Formula	Symmetry	Case	Functional	Remark	Result
S5Sb4Sc4SeTe6	-	2D form	PET-OMat-S (machine-learned potential)	-	formation energy from the elements -0.82 eV/atom
AlBN2	Pmc21	(010) surface, 5.0 Å film	DFT-HSE06	-	calculated minimum direct band gap 3.001 eV
bcc iron	-	substitutional Ni, 1 in 32	SevenNet-0 (machine-learned potential)	-	ΔE_sub -0.31 eV
MgHgO2	P3m1	(11-20) surface, 5.1 Å film	DFT-PBE	-	ionization potential 5.15 eV
AlN2Sc	C2/m	-	DFT-r2SCAN	-	calculated bandgap 1.22 eV
Ni2SbTe2	P63/mmc	(11-20)-oriented surface, 7.8 Å film	DFT-PBEsol	-	density of states within about 0.4 eV of the Fermi energy 0.680 states/eV per atom
Ti8C5	R-3m	neutral N interstitial, 26-atom cell	RPBE	doubtful: the average over energy may be far from the value at the Fermi level itself, and can even change the other way	density of states within about 0.4 eV of the Fermi energy 0.465 states/eV per atom
Sb2SnTe4	R-3m	2D form, 1 layer	DFT-HSE06	-	ionization potential 5.06 eV
Zr3Ga2	P4/mbm	(100) surface, 3.6 Å film	DFT-PBEsol	-	density of states within about 0.2 eV of the Fermi energy 1.579 states/eV per atom
NaH	Fm-3m	(001) surface, 7.2 Å film	DFT-PBE	-	ionization potential 4.16 eV
FeB-type hafnium monosilicide	-	(100)-oriented surface, 6.8 Å film	SevenNet-l3i5 (machine-learned potential)	-	E_surf 2.28 J m-2
Al4Cd	R-3m	(10-11)-oriented surface, 5.0 Å film	DFT-PBEsol	-	density of states within about 0.2 eV of the Fermi energy 0.281 states/eV per atom
Co2NiSi6	Immm	neutral Co-on-Ni antisite, 36-atom cell, from the pure elements	DFT-PBE	-	E_f -0.09 eV
C8Hf2Nb3Ta3	Cm	-	DFT-PBEsol	-	density of states within about 0.4 eV of the Fermi energy 0.319 states/eV per atom
Si2TaTi	Pmc21	(010)-oriented surface, 10.0 Å film	r2SCAN+SOC	doubtful: it includes the strain energy of another functional's geometry	E_surf 2.59 J m-2
tetragonal strontium molybdate	-	(001)-oriented surface, 12.2 Å film	DFT-r2SCAN	-	E_surf 0.52 J m-2